DFT results

Calculations on CrVS3 (P-31c) with DFT-r2SCAN (remark: the magnetic order is undecided) yield a largest atomic moment of 2.70 μB, a magnetisation of 0.40 T and a lead of parallel spins over the best other order of -11 meV per magnetic atom. With r2SCAN+U, we obtain for Ba3Sr2Fe3O12 (R3m) (remark: the magnetic order is undecided) a net magnetic moment of 0.60 μB/atom. With r2SCAN+U, we obtain for ferrous chromate (I-4m2) a volume of 23.3 Å³/atom. Calculations on MnCrWO6 (C2) with r2SCAN+U yield a largest atomic moment of 3.33 μB, a magnetisation of 0.00 T and a lead of parallel spins over the best other order of -9.1 meV per magnetic atom.